DFT results

* OH-terminated α-cristobalite SiO2(101) with 4.9 single Si-OH groups per nm², band of the O-H stretch of OH bonded to Hf (the lower in wavenumber of 2 such; one mode per cell) at the reacting site after the step Hf-O-H* + SiMe3(NMe2) → Hf-O-SiMe3* + HNMe2 (earlier: HfCl4 binds at O-H and loses Cl as HCl, then H2O replaces the grafted group's Cl with OH, releasing HCl (three times)), 1.6 nm² cell: GGA-PBEsol (remark: not checked against measurements; another conformer than in r2SCAN+rVV10; a dipole slope is far from the other methods'; the product may have lower forms; rough, from few k-points) I_IR per cell (in-plane, x + y) 37 km/mol